Computed values

According to r²SCAN, Ag4Al3 (I4mm) (+1.2% biaxial strain in the (001) plane) (remark: doubtful) has a density of states N(E) averaged over approximately EF ± 0.2 eV of 0.394 states/eV per atom.
At the HSE06 level, intermetallic RuNi₂Pt₂Pd (P4/mmm) (-1% biaxial strain in the (001) plane) shows a density of states N(E) averaged over approximately EF ± 0.2 eV of 0.487 states/eV per atom, a spin polarisation in the vicinity of the Fermi level of -16.27 % and a highest spin moment of any atom of 1.230 Bohr magnetons.
According to MS-B86bl, ordered Ga₀.₇₅Al₀.₂₅P₀.₂₅Sb₀.₇₅ (R3m) (+1% biaxial strain in the (0001) plane) has a density of states N(E) averaged over approximately EF ± 0.2 eV of 0.037 states/eV per atom.
At the MS-B86bl level, InGa₂N₂Sb (P3m1) (on the lattice of InAl2N2Sb) shows a density of states N(E) averaged over approximately EF ± 0.2 eV of 0.189 states/eV per atom.
At the r2SCAN+D3(BJ) level, ordered Mg₀.₅Zn₀.₅Ti₂Ag (R3̄m) shows a density of states N(E) averaged over approximately EF ± 0.2 eV of 0.735 states/eV per atom, a spin polarisation in the vicinity of the Fermi level of -23.58 % and a highest spin moment of any atom of 1.088 Bohr magnetons.
According to HSE06, intermetallic MnFeNi₄Ga₂ (P4/mmm) (remark: doubtful: it relaxed to a cell whose proportions differ from the given one's by over 8%) has a density of states N(E) averaged over approximately EF ± 0.2 eV of 0.209 states/eV per atom, a spin polarisation in the vicinity of the Fermi level of 18.31 % and a highest spin moment of any atom of 4.098 Bohr magnetons.
At the PBEsol+SOC level, lithium cobalt carbide (LiCo₃C) (Pm3̄m) shows a density of states N(E) averaged over approximately EF ± 0.2 eV of 1.002 states/eV per atom, a highest spin moment of any atom of 0.716 Bohr magnetons and a maximum absolute local orbital moment of 0.096 Bohr magnetons.
At the LDA level, strontium tantalum oxide (Sr₂TaO₄) (I4/mmm) (+3% uniaxial strain along [100], other dimensions held) shows a density of states N(E) averaged over approximately EF ± 0.2 eV of 0.365 states/eV per atom.
At the PBEsol level, intermetallic Y₅Cu₄Ga (P4/mmm) (at 1 GPa) shows a density of states N(E) averaged over approximately EF ± 0.2 eV of 0.602 states/eV per atom.
At the r²SCAN level, Hf2Nb2WC5 (R3m) (+1.6% biaxial strain in the (0001) plane) shows a density of states N(E) averaged over approximately EF ± 0.2 eV of 0.262 states/eV per atom, an E(ε) − E(0) of 11.01 meV atom⁻¹ and an average in-plane stress (σxx + σyy)/2 (tensile > 0) of 9.270 GPa.
At the SCAN level, NiPtCuAl5 (P4mm) shows a density of states N(E) averaged over approximately EF ± 0.2 eV of 0.323 states/eV per atom.
According to rev-vdW-DF2, Pt2Se3 (R-3m) (-2% biaxial strain in the (0001) plane) has a density of states N(E) averaged over approximately EF ± 0.2 eV of 0.283 states/eV per atom, an E(ε) − E(0) of 9.115 meV atom⁻¹ and an average in-plane stress (σxx + σyy)/2 (tensile > 0) of -3.595 GPa.